First-principles data

Sn on Si's site next to interstitial Cu in diamond cubic Si (Fd-3m) (charge 0, spin 1/2, about C2v symmetry, nucleus: Si with 4 Si at 2.36 to 2.38 Å and 1 Cu at 2.77 Å, 2.77 Å from the atom with the most spin) was studied in DD-PBE0 on HSE06 geometries (remark: probably depends on the cell's size), where its Voronoi atomic spin population ρ equals 0.014 electrons.

Within rev-vdW-DF2//r²SCAN+rVV10, the reaction N-H* + SiCl4 → N-SiCl3* + HCl (first ligand exchange) on AlN(10-10) passivated with NH2 on Al and H on N, one on each top-layer atom (surface supercell of 0.93 nm²) (remark: not checked against measurements) is found to have an E_ads of the unreacted molecule (negative = bound) of -0.85 eV, a reaction energy from separated reactants to separated products of -0.15 eV, a reaction energy to the adsorbed product state, referenced to the separated reactants, before desorption of -0.57 eV and a desorption energy of the gaseous product of 0.42 eV.

Mg-doped polar orthorhombic (Pca2_1) ZrO2 with Mg on 3.12% of cation sites, compensating vacancies on 1.56% and uncompensated vacancies on 3.12% of the O sites (fully relaxed, one Zr31MgO61 SQS, uniform shift-across (SA) switching path through Pbcm, O passing through the cation planes) was studied in DFT (PBEsol) (remark: not checked against measurements), where its polarization reversal barrier equals 120.1 meV per formula unit, its E_reversed − E_initial (dopants fixed in place) equals 14.1 meV per formula unit and its c-axis spontaneous polarization, half the polarization change on switching equals 65.7 μC cm⁻².

Within HSE06 ΔSCF on r²SCAN+rVV10 geometries, a surface O atom (bonded to H and 2 Zn; accepting an H bond from O; 0.1 Å above the adsorbate-free surface's top heavy atom; one of 2 alike) beside intact adsorbed HfCp(NMe2)3 on hydroxylated w-ZnO(0001) with a bridging OH coverage of 5.6 nm⁻² (at a coverage of 0.92/nm²) (remark: its lab check passed, but had no case like this; the slab has an unscreened polarization field; partly dissociated, with a bond stretched by over 18%; the slab's own field lowers the top's lines by roughly 0.2 eV against the substrate's; a bond of the surface opens; less sure, as electrons probably drifted into a level that the hole pulls down) is found to have an O 1s BE (vs. E_vac of the adsorbate-free surface, one-point calibration to experiment) of 534.31 eV and an O 1s core-level shift with respect to the substrate line of 1.19 eV.

A N–Sc defect pair (N_i–Sc_Ga) in GaN (charge +1, spin 1, about Cs symmetry, nucleus: Ga with 4 N at 1.92 to 1.96 Å, 4.51 Å from the atom with the most spin, mean of 2 alike) was studied in hybrid DFT (HSE06), where its ⁶⁹Ga quadrupolar coupling constant CQ equals -6.93 MHz, its asymmetry of the EFG tensor equals 0.35, its Voronoi atomic spin population ρ equals 0.003 electrons, its atomic s spin population ρs (PAW sphere) equals 0.001 electrons, its p contribution to the site's PAW-sphere spin magnetisation equals 0.002 electrons and its d contribution to the site's PAW-sphere spin magnetisation equals 0.001 electrons.

Within hybrid DFT (HSE06), an O vacancy with added H and Cl near the interface of Si4O5N2 on Si(001) (at a depth of 0.3 Å in amorphous Si4O5N2 from interface 1) (remark: one site in one model; one charge is only metastable; this method missed its lab check) is found to have a thermodynamic transition level ε(+2/+1) relative to the Si valence band maximum of -0.36 eV.

An O atom (neighbours Zn at 2.04 Å (which has 4 O), Zn at 2.12 Å (5 O), In at 2.14 Å (6 O), In at 2.17 Å (5 O)) in amorphous indium-zinc oxide (1:3 In:Zn) (no defects, quench #5, broadening = 1 eV, energy calibrated to expt. ZnO peak) was studied in r²SCAN with a full core hole (remark: such values missed their lab check; a learned potential made the glass), where its X-ray absorption onset E_onset at the O K edge (0.25 Mb criterion) equals 531.62 eV, its centroid energy of the O K-edge absorption spectrum between 528 and 548 eV equals 538.11 eV, its O K-edge NEXAFS peak position (1st of 2) equals 533.4 eV and its O K-edge photoabsorption peak location (no. 2 of 2) equals 538.3 eV.

The reaction O-AlEt2* + N2O → O-AlEt(OEt)* + N2 (oxidant's insertion; following O-H* + AlEt3 → O-AlEt2* + C2H6; the grafted Al is bonded to one O and one OH of the surface) on α-cristobalite SiO2(101) surface with 4.9 single silanol groups/nm² (simulation cell of area 1.63 nm²) was studied in r²SCAN+rVV10, where its TS bond length of the new Al-O bond equals 1.90 Å, its TS bond length of the new C-O bond equals 2.29 Å, its saddle-point distance R(Al···C) of the bond broken in the reaction equals 2.14 Å, its saddle-point distance R(O···N) of the bond broken in the reaction equals 1.47 Å and its lower bound on the imaginary frequency of the transition state equals 716 cm^-1.

Within r²SCAN with HSE06 band edges, Re incorporated on the Al sublattice in ordered Ga0.875Al0.125As (F-43m) (ordered alloy) (remark: such peaks were too low in GaN) is found to have an emission peak energy for radiative electron capture in charge state +1 of 1.08 eV.

Vanadium (V, which isn't a vacancy) on Hf's site in HfSiO4 (I41/amd) (net spin 1 μB at charge 0 and 2 μB at charge -1) was studied in DFT (r2SCAN), where its ΔQ (0/-1) equals 2.46 amu^½ Å and its ΔR_max between charge states 0 and -1 equals 0.33 Å.

the Langmuir–Hinshelwood step cyclo[CH2CH2CHCHCH2CHCHCH](a) + O(a) → cyclo[CCH2CH2CHCHCHCH2CH](a) + OH(a) over Ir(100) was studied in RPBE//rev-vdW-DF2 (remark: not checked against measurements), where its reaction energy with each species adsorbed separately equals -0.14 eV.

the ReF6 + BH3 → ReHF5 + BH2F TS (ligand exchange, gas phase) (doublet path, step 1 of 2) was studied in ωB97X-D3(BJ), where its absolute frequency of the imaginary mode equals 273 cm^-1, its net charge of the first reactant fragment from Hirshfeld population analysis equals 0.17 e and its total spin population on the atoms of the first reactant equals 1.00.

The band of the symmetric C-H stretch of CH3 bonded to C (one mode per cell) at the reacting site after the step ZnEt2 → ZnEt* + Et* on pristine Mo(110) slab (simulation cell of 1.1 nm²) was studied in rev-vdW-DF2 (remark: such values missed their lab check in r2SCAN+rVV10; the product may have lower forms), where its wave number (harmonic) equals 2892 cm^-1.

Within transition-state theory on RPBE//r²SCAN+rVV10, the ligand transfer F* + SiHCl3 → Cl* + SiHFCl2, which hands Cl to a top Li atom (originally bonded to 5 F) on LiF (100) (cell area 1.18 nm²) (remark: r2SCAN+rVV10 missed its lab check on barriers; the saddle may be that of another motion) is found to have a log10 of the gas-surface reaction rate per open site in s⁻¹ at 1 Torr and 150 °C, gas phase as the initial state of -13.2, a log10 of the gas-surface reaction rate per open site in s⁻¹ at 1 Torr and 250 °C, gas phase as the initial state of -10.5 and a log10 of the gas-surface reaction rate per open site in s⁻¹ at 1 Torr and 350 °C, gas phase as the initial state of -8.6.

Within hybrid DFT (HSE06), a P–Al defect pair (P_Si–Al_Si) in Si2N2O (Cmc21) (most favourable atomic arrangement for each defect charge) (remark: the pair may not be bound; not checked against measurements) is found to have a lowest principal elastic dipole moment at charge -2 and EF = Ev (positive sign: defect expands the lattice) of 6.5 eV, a middle of the three eigenvalues of the elastic dipole P, charge state q = -2, Fermi level pinned at the VBM, P > 0 for expansion of 15.4 eV and a most positive principal value of the elastic dipole tensor for charge state -2, Fermi level pinned at the VBM (positive for an expansive defect) of 20.8 eV.

OH on fluorinated α-Al2O3(0001), terminal F density 5.1 nm⁻², bridging F density 5.1 nm⁻² (adsorbed as the whole molecule, 0.73 per square nanometre) was studied in r²SCAN+rVV10 (remark: not checked against measurements), where its adsorption energy, negative when adsorption is favourable equals -1.08 eV.